DFT results

At the DFT-HSE06 level, MoB$_2$S$_4$ in #143 shows a calculated minimum direct band gap of 2.14 eV and a calculated band gap with SOC of 1.99 eV.
At the DFT-r2SCAN level, ordered BaHf$_{0.5}$Ti$_{0.5}$O$_3$ in #123 shows a ΔH$_f$ of -3.52 eV/atom.
According to Boltzmann equation in r2SCAN+U, ordered K$_{0.5}$Na$_{0.5}$NiO$_2$ in #1 (temperature: 300) (remark: without scattering by spins) has an isotropically averaged lattice contribution to the thermal conductivity at 300 K (DFT+U, r2SCAN functional) of 2.39 W/(m·K), a lattice thermal conductivity along the least conductive direction at 300 K (BTE, r2SCAN+U) of 0.86 W/(m·K) and a κ$_{lat}$ anisotropy ratio (max/min) at 300 K from BTE calculations using r2SCAN with a Hubbard U correction of 5.64.
At the DFT-r2SCAN level, LaHTe in #187 shows a net magnetic moment μ of 0.00 μ_B/atom.
According to DFT-r2SCAN, BaSrMgIrO$_6$ in #216 has a shear modulus μ of 83 GPa and an elastic modulus (E) of 208 GPa.
According to DFT-r2SCAN, Os$_3$H in #167 has a net magnetic moment μ of 0.00 μ_B/atom.
According to DFT-r2SCAN, PtAu3 in P63/mmc has a K$_0$ of 178 GPa.
According to DFT-r2SCAN, BaAu$_2$O$_2$ in #141 has a crystallographic density D$_x$ of 9.76 g/cc, an energy above the convex hull of competing phases of 73 meV/atom and a cohesive energy of 4.16 eV/atom.
According to r2SCAN+U with the gap of HSE06, with independent particles, ZnV$_2$O$_6$ in #60 has an extinction coefficient k of the film at 248 nm of 1.94 and a Re(ñ) of the film at 248 nm of 2.79.
According to r2SCAN+rVV10, the KSbS$_2$ (001) surface in #15 has a surface energy per unit area of 0.26 J/m^2.
According to DFT-HSE06, α-As$_2$Te$_3$ in #12 has a calculated VBM–CBM gap of 0.76 eV. In the lab, it shows a band gap of 1.0 eV (monoclinic, 0 K).
According to DFT-r2SCAN, K$_{12}$WO$_6$ in #229 has a crystallographic density D$_x$ of 1.49 g/cc, an energy above the convex hull of competing phases of 64 meV/atom, a cohesive energy of 3.09 eV/atom and a Fermi-level density of states of 0.20 per eV per atom.
According to r2SCAN with the gap of HSE06, with independent particles, Bi$_2$SnS$_4$ in #62 has an extinction coefficient k of the film at 365 nm of 2.21 and a Re(ñ) of the film at 365 nm of 4.10.
According to Boltzmann equation in PET-MAD, on a structure that the potential relaxed and DFT didn't, sulvanite-type Cu$_3$TaSe$_4$ (temperature: 300) has a mean lattice thermal conductivity κ$_L$ at 300 K (BTE, machine learning potential) of 5.77 W/(m·K), a lattice thermal conductivity along the most conductive direction at 300 K from the Boltzmann transport equation with a machine-learned potential of 5.77 W/(m·K), a smallest eigenvalue of κ$_{lat}$ (ML potential, phonon BTE, T = 300 K) of 5.77 W/(m·K), a ratio of κ$_L$ along the most conductive direction to that along the least conductive at 300 K (Boltzmann transport, ML interatomic potential) of 1.00, a mean phonon thermal conductivity κ$_{ph}$ at 300 K for isotopically pure material (Boltzmann transport, machine-learned force field) of 5.81 W/(m·K) and a mean ratio of phonon linewidth to phonon frequency at 300 K from the Boltzmann equation with MLIP force constants of 2.61 %.
At the r2SCAN with the coupling to phonons level, ZrNbC$_2$ in #166 (spin-orbit: if heavy) shows an electronic heat capacity coefficient calculated with r2SCAN, after any correction for spin-orbit interaction of 4.66 mJ/(mol K²).
According to DFT-r2SCAN, Sc$_3$B$_3$N in #12 (spin-orbit: if heavy) has an electrical resistivity of a square nanowire 8 nm wide at 300 K (r2SCAN, with any SOC correction) of 58.9 μΩ·cm.